{"formula": "CsN4ReTi", "sg": "R-3m", "xc": "HSE06", "calculated direct band gap [eV]": 2.58}
{"formula": "Ba2Cu2(SO4)Se2", "sg": "C2", "xc": "HSE06", "calculated direct band gap [eV]": 2.55, "calculated Eg (with SOC) [eV]": 2.49}
{"formula": "adamite (AsHO5Zn2)", "xc": "r2SCAN", "calculated direct band gap [eV]": 2.94}
{"formula": "K2CeHgF8", "sg": "P4/n", "xc": "r2SCAN", "calculated direct band gap [eV]": 2.83}
{"formula": "α-PbO2-type GeO2", "sg": "Pbcn", "observed": "GeO2 (rutile, P42/mnm): band gap 4.68 eV", "xc": "HSE06", "calculated direct band gap [eV]": 3.98, "calculated Eg (with SOC) [eV]": 3.98}
{"formula": "KMnO12TeTl3V2", "sg": "P1", "xc": "HSE06", "calculated direct band gap [eV]": 2.63}
{"formula": "Ba2O5SiSr", "sg": "I4/mcm", "xc": "HSE06", "calculated direct band gap [eV]": 4.94, "ρ [g/cc]": 5.40, "decomposition energy (negative if stable) [meV per atom]": 85}
{"formula": "Al5La3O14Si", "sg": "P3", "xc": "HSE06", "calculated direct band gap [eV]": 5.84}
{"formula": "NiGeSi2P4", "sg": "I-4", "xc": "HSE06", "calculated direct band gap [eV]": 0.97, "ρ [g/cc]": 3.65}
{"formula": "Bi2S4Sr", "sg": "Pnma", "xc": "HSE06", "calculated direct band gap [eV]": 2.08, "ρ [g/cc]": 5.99, "decomposition energy (negative if stable) [meV per atom]": 15}
{"formula": "orthorhombic O5TiY2", "xc": "HSE06", "calculated direct band gap [eV]": 5.39, "calculated Eg (with SOC) [eV]": 5.25, "ρ [g/cc]": 4.76, "decomposition energy (negative if stable) [meV per atom]": -29}
{"formula": "NbO5V", "sg": "P2_1/m", "xc": "HSE06", "calculated direct band gap [eV]": 3.35, "calculated Eg (with SOC) [eV]": 3.27}
{"formula": "Cd6InLi3Se8Te4Tl2", "sg": "P2", "xc": "r2SCAN+rVV10", "calculated direct band gap [eV]": 0.92}
{"formula": "InAs2O6", "sg": "P63", "xc": "HSE06", "calculated direct band gap [eV]": 4.10, "calculated Eg (with SOC) [eV]": 4.03, "ρ [g/cc]": 4.50, "decomposition energy (negative if stable) [meV per atom]": -20}
{"formula": "Mo3O22V4W", "sg": "P1", "xc": "HSE06", "calculated direct band gap [eV]": 2.94}
{"formula": "CuMg3AlTe5", "sg": "P21", "xc": "HSE06", "calculated direct band gap [eV]": 2.73}